Simulation summary

* rock salt InAs in Fm-3m: r2SCAN+D3(BJ)+SOC density of electronic states g(E) within roughly 0.4 eV on either side of the Fermi level 0.513 states/eV per atom
* Pt$_2$PdAu$_9$ in P4/mmm: HSEsol density of electronic states g(E) within roughly 0.4 eV on either side of the Fermi level 0.278 states/eV per atom
* ordered Cd$_{0.4}$Zn$_{0.6}$O in Imm2, lanthanum at the cadmium position (La$_{Cd}$), 1-in-6 replacement: LDA theoretical largest energy gap near the Fermi level 0.275 eV, theoretical highest occupied to lowest unoccupied eigenvalue gap 0.000 eV [experiment: Cd0.4Zn0.6O (alloy, wurtzite, P63mc): optical gap 2.95 eV (direct, electrodeposited polycrystalline film, optical transmission)]
* In2Te5 in C2/m, sheet, 4 layers: r2SCAN+D3(BJ) electron affinity χ 4.10 eV
* ordered TaW$_{0.5}$Mo$_{0.5}$(110) in P4/mmm, film 6.8 angstroms in thickness: WC theoretical bandgap energy 0.00 eV
* Ru$_2$PtGa$_3$, (010) film, film thickness ~13 Å, {110}-oriented with respect to the parent cubic axes, Fe in place of the outermost Ru: r2SCAN work function Φ 4.53 eV
* Ti$_3$FeN in Cmcm: PET-OMat-S (machine-learned potential) (remark: without LO-TO splitting) highest phonon wavenumber at q = 0 (without LO–TO splitting) 522 cm^-1
* TaMoAs$_2$(10-10) in P-3m1, film 5.7 angstroms in thickness: PBEsol surface energy per unit area 1.41 J m-2